Task: estimate the optB88-vdW result for Cd₆HgTe₇ (I4̄m2).
Answer: theoretical E_g (direct) 0.394 eV